First-principles data

amorphous InGaZnO4, Ga atom (bonded to 4 O; 2.40 Å from the defect) at interstitial H (charge -1; as a hydroxyl; nearest metals Ga at 2.4 Å, Ga at 2.4 Å, Zn at 2.6 Å, Zn at 3.1 Å and Zn at 3.1 Å) by HSE06 on r2SCAN geometries (remark: such values missed their lab check; a learned potential made the glass; metals trap two of the electrons, and in HSE06 such forms are almost never as stable as charge +1; includes a lasting rearrangement of the glass) -> ⁷¹Ga quadrupolar coupling constant C_Q 20.5 MHz
amorphous mixed oxide of indium, gallium and zinc in the atomic proportions 1:2:1, Ga atom (bonded to 4 O; 3.17 Å from the defect) at interstitial H (charge -1; as a hydroxyl; nearest metals Ga at 2.3 Å, Zn at 2.3 Å, In at 2.6 Å, Ga at 2.8 Å and Ga at 3.0 Å) by HSE06 on r2SCAN geometries (remark: such values missed their lab check; a learned potential made the glass; it may ionize in a larger cell; metals trap two of the electrons, and in HSE06 such forms are almost never as stable as charge +1) -> ⁷¹Ga quadrupolar coupling constant C_Q 15.2 MHz
amorphous In-Ga-Zn oxide (In:Ga:Zn = 3:2:1), Ga atom (bonded to 4 O at 1.81 to 1.88 Å) (the lower in coupling of 2 such), defect-free, quenched sample 2 by r2SCAN with semicore states (remark: such values missed their lab check; a learned potential made the glass) -> ⁷¹Ga quadrupolar coupling constant C_Q 13.0 MHz
amorphous mixed oxide of indium, gallium and zinc in the atomic proportions 1:3:2, Ga atom (bonded to 5 O; to 4 O without the defect; 2.76 Å from the defect) at interstitial H (charge -1; as H on metal; nearest metals Ga at 1.6 Å, Ga at 2.4 Å, Zn at 2.4 Å, Ga at 2.8 Å and Zn at 2.9 Å) by LAK on r2SCAN geometries (remark: such values missed their lab check; a learned potential made the glass; usually not the lowest form at this charge; includes a lasting rearrangement of the glass) -> ⁷¹Ga quadrupolar coupling constant C_Q 21.9 MHz
amorphous In-Ga-Zn oxide (In:Ga:Zn = 1:4:1), Ga atom (bonded to 5 O; 3.29 Å from the defect) at interstitial H (charge -1; as a hydroxyl; nearest metals Ga at 2.4 Å, Ga at 2.5 Å, Ga at 2.9 Å, In at 3.1 Å and Ga at 3.3 Å) by HSE06 on r2SCAN geometries (remark: such values missed their lab check; a learned potential made the glass; metals trap two of the electrons, and in HSE06 such forms are almost never as stable as charge +1) -> ⁷¹Ga quadrupolar coupling constant C_Q 16.3 MHz
amorphous In-Ga-Zn oxide (In:Ga:Zn = 1:3:6), Ga atom (bonded to 4 O; 2.96 Å from the defect) at interstitial H (charge -1; as H on metal; nearest metals Zn at 1.7 Å, Zn at 1.7 Å, Zn at 2.9 Å, Ga at 3.0 Å and Zn at 3.3 Å) by HSE06 on r2SCAN geometries (remark: such values missed their lab check; a learned potential made the glass; usually not the lowest form at this charge; includes a lasting rearrangement of the glass) -> ⁷¹Ga quadrupolar coupling constant C_Q -13.1 MHz
amorphous mixed oxide of indium, gallium and zinc in the atomic proportions 2:1:2, Ga atom (bonded to 5 O; 2.94 Å from the defect) at interstitial H (charge -1; as a hydroxyl; nearest metals Ga at 2.4 Å, Zn at 2.4 Å, Zn at 2.6 Å, Zn at 2.7 Å and Zn at 2.9 Å) by LAK on r2SCAN geometries (remark: such values missed their lab check; a learned potential made the glass; metals trap two of the electrons, and in HSE06 such forms are almost never as stable as charge +1; includes a lasting rearrangement of the glass) -> ⁷¹Ga quadrupolar coupling constant C_Q -12.8 MHz
amorphous In-Ga-Zn oxide (In:Ga:Zn = 4:1:1), Ga atom (bonded to 5 O; 3.02 Å from the defect) at an O vacancy holding one H (charge -1; as H on metal; the missing O was bonded to 3 In and 1 Ga; nearest metals In at 1.6 Å, In at 1.7 Å, In at 2.5 Å, In at 3.3 Å and In at 3.4 Å) by HSE06 on r2SCAN geometries (remark: such values missed their lab check; a learned potential made the glass; it may ionize in a larger cell; metals trap two of the electrons, and in HSE06 such forms are almost never as stable as charge +1; the sign means little, as η is near 1) -> ⁷¹Ga quadrupolar coupling constant C_Q 6.0 MHz
amorphous Ga2O3, Ga atom (bonded to 4 O; 2.60 Å from the defect) at interstitial H (charge -1; as H on metal; nearest metals Ga at 1.6 Å, Ga at 2.2 Å, Ga at 2.5 Å, Ga at 2.6 Å and Ga at 3.2 Å) by HSE06 on r2SCAN geometries (remark: such values missed their lab check; a learned potential made the glass; usually not the lowest form at this charge; includes a lasting rearrangement of the glass) -> ⁷¹Ga quadrupolar coupling constant C_Q -15.7 MHz
indium gallium oxide (amorphous, 3 In per 1 Ga), Ga atom (bonded to 4 O; 2.75 Å from the defect) at an O vacancy holding one H (charge -1; as H on metal; the missing O was bonded to 1 In and 2 Ga; nearest metals Ga at 1.7 Å, Ga at 1.9 Å, In at 2.0 Å, In at 3.2 Å and Ga at 3.2 Å) by DFT-r2SCAN (remark: such values missed their lab check; a learned potential made the glass; it may ionize in a larger cell; metals trap two of the electrons, and in HSE06 such forms are almost never as stable as charge +1) -> ⁷¹Ga quadrupolar coupling constant C_Q 19.8 MHz, electric-field-gradient (EFG) asymmetry η 0.59
amorphous In-Ga oxide (In:Ga = 1:5), Ga atom (bonded to 4 O; 3.61 Å from the defect) at an O vacancy holding one H (charge +1; as H on metal; the missing O was bonded to 3 Ga; nearest metals Ga at 2.0 Å, Ga at 2.2 Å, Ga at 2.7 Å, Ga at 3.0 Å and Ga at 3.3 Å) by LAK on r2SCAN geometries (remark: such values missed their lab check; a learned potential made the glass; includes a lasting rearrangement of the glass) -> ⁷¹Ga quadrupolar coupling constant C_Q 18.8 MHz
amorphous mixed oxide of indium, gallium and zinc in the atomic proportions 2:3:1, Ga atom (bonded to 4 O; to 5 O without the defect; 2.30 Å from the defect) at an O vacancy (charge 0; the missing O was bonded to 1 In and 3 Ga; nearest metals In at 1.8 Å, Ga at 2.0 Å, Ga at 2.3 Å, Ga at 2.3 Å and Zn at 3.5 Å) by HSE06 on r2SCAN geometries (remark: such values missed their lab check; a learned potential made the glass) -> ⁷¹Ga quadrupolar coupling constant C_Q 18.9 MHz
gallium zinc oxide (amorphous, 5 Ga per 1 Zn), Ga atom (bonded to 4 O; 3.83 Å from the defect) at an O vacancy holding one H (charge -1; as H on metal; the missing O was bonded to 2 Ga and 1 Zn; nearest metals Ga at 1.2 Å, Ga at 1.8 Å, Zn at 2.5 Å, Ga at 3.3 Å and Ga at 3.3 Å) by LAK on r2SCAN geometries (remark: such values missed their lab check; a learned potential made the glass; metals trap two of the electrons, and in HSE06 such forms are almost never as stable as charge +1) -> ⁷¹Ga quadrupolar coupling constant C_Q 16.5 MHz
amorphous mixed oxide of indium, gallium and zinc in the atomic proportions 3:1:2, Ga atom (bonded to 5 O at 1.84 to 2.24 Å), quenched structure 4, no defects by LAK on r2SCAN geometries (remark: such values missed their lab check; a learned potential made the glass) -> ⁷¹Ga quadrupolar coupling constant C_Q 23.6 MHz
amorphous mixed oxide of indium, gallium and zinc in the atomic proportions 2:2:1, Ga atom (bonded to 5 O; 2.50 Å from the defect) at interstitial H (charge +1; as a hydroxyl; nearest metals Ga at 2.3 Å, Ga at 2.5 Å, Ga at 2.6 Å, In at 2.7 Å and In at 3.5 Å) by LAK on r2SCAN geometries (remark: such values missed their lab check; a learned potential made the glass; includes a lasting rearrangement of the glass) -> ⁷¹Ga quadrupolar coupling constant C_Q -21.9 MHz
amorphous mixed oxide of indium, gallium and zinc in the atomic proportions 1:1:2, Ga atom (bonded to 4 O; 2.66 Å from the defect) at interstitial H (charge +1; as a hydroxyl; nearest metals Ga at 2.5 Å, Zn at 2.6 Å, Zn at 2.6 Å, Ga at 2.7 Å and In at 2.7 Å) by LAK on r2SCAN geometries (remark: such values missed their lab check; a learned potential made the glass) -> ⁷¹Ga quadrupolar coupling constant C_Q 8.0 MHz